DFT results

compound	system	functional	remark	result
gas-phase reaction Zn(Me-amd)2 → Zn(Me-amd) + Me-amd	Me-amd: N,N'-dimethylacetamidinato	ωB97M(2)//PBE0-D3(BJ)	not checked against measurements	bond dissociation enthalpy (BDE) at 298 K 366.5 kJ mol⁻¹
gas-phase reaction SeMe(vinyl) → SeMe + vinyl	-	ωB97M-V//PBE0-D3(BJ)	not checked against measurements	bond dissociation enthalpy (BDE) at 298 K 302.9 kJ mol⁻¹; reaction free energy at 298 K and 1 bar 252 kJ mol⁻¹; reaction free energy at 500 K and 1 bar 218 kJ mol⁻¹; reaction free energy at 700 K and 1 bar 184 kJ mol⁻¹